First-principles data

At the PBE+D3(BJ) level, Ga3InTe2Se2 (P3m1) (-1.6% biaxial strain in the (0001) plane) shows a lowest optical-branch frequency at the BZ center (negative for an imaginary mode) of 18.21 cm^-1.